DFT results

Calculations on Sn at a (10-12)[1-210] STGB in hcp Ru (substituting for Ru, 5.84 solute atoms per nm²) with r2SCAN + Landauer transport (remark: this method missed its lab check on pure metals' clean boundaries; may not be converged) yield a specific resistance added to the clean boundary's of 0.29 fΩ m², a specific resistance of 0.834 fΩ m², a mean electron reflection probability of 59.2 % and a Landauer conductance per area of 0.7098 ×10¹⁵ S/m².